First-principles data

| compound | symmetry | method | result |
|---|---|---|---|
| Ti2H3 | P-4m2 | GGA-PBE | ρ 3.91 g/cc; energy above the lowest-energy combination of other phases 10 meV atom⁻¹; cohesive energy of the solid 3.91 eV atom⁻¹; electronic density of states at the Fermi level N(EF) 0.42 per eV per atom |
| antiperovskite CdNi3C | - | r²SCAN | atomic volume 11.2 Å^3/atom |
| MnCN2 | P63/mmc | HSE | theoretical lowest direct bandgap 3.80 eV |
| ordered Mg0.5Cd0.5Se | Pna21, no. 33 | HSE | theoretical lowest direct bandgap 2.59 eV |